Calculated properties

an N dangling bond (backed by two Si) with added H near the interface of SiO2 on Si3N4, 4.4 Å into the amorphous Si3N4 from interface 1 by HISS (remark: one site in one model; shallow levels aren't counted; a lower structure may be missing) -> stable charge across the gap of amorphous Si3N4 0.00 e